Computed values

At the transition-state theory on rev-vdW-DF2//r²SCAN+rVV10 level, the reaction O-[C3H9Si]* + HfCl4 → O-HfCl3* + [C3H9Si]Cl at a full inhibitor layer of (dimethylamino)trimethylsilane (bound by SiMe3(NMe2) + H* → SiC3H9* + C2H7N; 2.8 per nm²) on amorphous SiO2 surface with an OH density of 4.1 nm⁻² (A = 1.45 nm², P = 10 Pa) (remark: not checked against measurements; one patch of a glass that a learned potential made; the slab has a lower form; with estimated vibrations) shows a log10 of the net rate per site in s⁻¹, ignoring competing reactions (150 °C) of -15.1, a log10 of the net rate per site in s⁻¹, ignoring competing reactions (250 °C) of -12.4 and a log10 of the net rate per site in s⁻¹, ignoring competing reactions (350 °C) of -10.6.

At the transition-state theory on ωB97M-V//r²SCAN+rVV10 level, the reaction C5H9O2* + H* → tBuCOOH at a full inhibitor layer of pivalic acid (bound by tBuCOOH + NH2* → C5H9O2* + NH3; 3.4 per nm²) on a-Si3N4 with 4.3 NH2/nm² and 4.3 NH/nm² (1.16 nm² of surface per supercell) (remark: r2SCAN+rVV10 missed its lab check on layers' densities and losses; a higher saddle may lie on the way; its edge-sharing tetrahedra may be unusually reactive; one patch of a glass that a learned potential made; the loss may only thin the layer; the slab has a lower form) shows a log10 of the net rate per site in s⁻¹, ignoring competing reactions (150 °C) of -28.5, a log10 of the net rate per site in s⁻¹, ignoring competing reactions (250 °C) of -19.4, a log10 of the net rate per site in s⁻¹, ignoring competing reactions (350 °C) of -13.2 and a log10 of the net rate per site in s⁻¹, ignoring competing reactions (450 °C) of -8.9.

At the transition-state theory on optB88-vdW//r²SCAN+rVV10 level, the reaction O-H* + AlMe2(OiPr) → O-AlMe(OiPr)* + CH4 (AlMe2(OiPr) = isopropoxodimethylaluminium) at a full inhibitor layer of acetic acid (bound by AcOH + OH* → C2H3O2* + H2O; 5.4 per nm²), less one molecule per cell, on amorphous Al2O3 surface with an OH density of 7.2 nm⁻² (A = 1.11 nm², P = 10 Pa) (remark: not checked against measurements; one patch of a glass that a learned potential made; the reference layer relaxed to a lower form; the slab has a lower form; with estimated vibrations) shows a log10 of the net rate per site in s⁻¹, ignoring competing reactions (150 °C) of -4.6, a log10 of the net rate per site in s⁻¹, ignoring competing reactions (250 °C) of -2.4 and a log10 of the net rate per site in s⁻¹, ignoring competing reactions (350 °C) of -2.6.

At the transition-state theory on r²SCAN+rVV10 level, the reaction HfCl4 → HfCl3* + Cl* at a full inhibitor layer of diethyl sulfide (bound by Et2S → C2H5S* + C2H5*; 2.5 per nm²) on pristine Ru(0001) (A = 1.57 nm², P = 10 Pa) (remark: not checked against measurements; the inhibitors move aside, over an unknown barrier; the product can fall back, so it assumes a further step that takes 1 s; with estimated vibrations) shows a log10 of the net rate per site in s⁻¹, ignoring competing reactions (150 °C) of -9.7, a log10 of the net rate per site in s⁻¹, ignoring competing reactions (250 °C) of -7.7 and a log10 of the net rate per site in s⁻¹, ignoring competing reactions (350 °C) of -6.8.

According to transition-state theory on rev-vdW-DF2//r²SCAN+rVV10, the reaction Hf(OtBu)4 → Hf(OtBu)3* + OtBu* (Hf(OtBu)4 = tetrakis(tert-butoxo)hafnium) at a full inhibitor layer of acetic acid (bound by AcOH → C2H3O2* + ½ H2; 7.4 per nm²), less one molecule per cell, on bare W(110) (1.48 nm² cell, gas at 10 Pa) (remark: not checked against measurements; from a constrained structure, not a true saddle; the final products' energy is unknown; the inhibitors move aside, over an unknown barrier; with estimated vibrations) has a log10 of the net rate per site in s⁻¹, ignoring competing reactions (150 °C) of -71.0, a log10 of the net rate per site in s⁻¹, ignoring competing reactions (250 °C) of -58.8 and a log10 of the net rate per site in s⁻¹, ignoring competing reactions (350 °C) of -50.5.